Calculated properties

ωB97X-D3(BJ) gives gaseous SnO(OH)2⁻ (doublet, anion of: dihydroxooxotin) a minimum center–ligand bond length r(Sn–O) of 1.906 Å, a longest centre–ligand distance r_max(Sn–O) of 2.052 Å, a smallest O–Sn–O bond angle of 92 ° and a largest angle subtended at Sn by two O atoms of 116 °.
ωB97X-D3(BJ) predicts that gaseous Sn(dmamp)2⁻ (doublet, rearranged, anion of: bis(1-dimethylamino-2-methyl-2-propoxo)tin) (remark: the ion is at best metastable) has a minimum internuclear distance r_min(Sn–O) of 2.061 Å and a minimum internuclear distance r_min(Sn–N) of 4.633 Å.